Calculated properties

crystal & symmetry & system & functional & result \\
\hline
PtV5 & C2/m & on the lattice of Ta5Pt & PET-MAD-S 1.6 (machine-learned potential) & lowest optical phonon at the zone centre (negative if imaginary) -25.91 cm⁻¹ \\
CaMgS2 & Cmcm & - & HSE06 hybrid DFT & calculated band gap 4.01 eV \\